| crystal | space group | theory | remark | B/G | speed of sound (longitudinal) [km/s] | transverse elastic wave velocity v_t [km/s] | average sound velocity [km/s] | characteristic Debye temperature Θ [K] | minimum lattice thermal conductivity [W/(m·K)] |
|---|---|---|---|---|---|---|---|---|---|
| triclinic caesium hydrogen monofluorophosphate | P-1, No. 2 | DFT (r2SCAN) | - | 2.62 | 2.76 | 1.39 | 1.55 | 183 | 0.48 |
| monoclinic strontium orthogermanate | P2_1/c, No. 14 | DFT (r2SCAN) | - | 2.03 | 5.41 | 2.95 | 3.29 | 398 | 1.0 |
| orthorhombic RhNi3Y4 | Pmm2, No. 25 | DFT (r2SCAN) | metallic, and in good metals electrons carry most of the heat | 3.25 | 4.30 | 2.01 | 2.26 | 246 | 0.62 |
| tetragonal RuFe3Ta4 | P4/mmm, No. 123 | DFT (r2SCAN) | metallic, and in good metals electrons carry most of the heat | 2.81 | 4.89 | 2.40 | 2.70 | 327 | 0.89 |
| hexagonal Ta5Si3N | P6_3/mcm, No. 193 | DFT (r2SCAN) | metallic, and in good metals electrons carry most of the heat | 1.80 | 5.70 | 3.22 | 3.58 | 439 | 1.1 |
| BaY2S4 | Pnma | r²SCAN+rVV10 | - | 1.86 | 5.23 | 2.93 | 3.26 | 330 | 0.71 |
| Ca2NiIrN2 | P42/mnm | DFT (r2SCAN) | metallic, and in good metals electrons carry most of the heat | 2.04 | 5.62 | 3.06 | 3.41 | 407 | 1.0 |
| tetragonal Rh3NbTa2 | P4/mmm, No. 123 | DFT (r2SCAN) | metallic, and in good metals electrons carry most of the heat | 2.90 | 5.18 | 2.52 | 2.83 | 337 | 0.91 |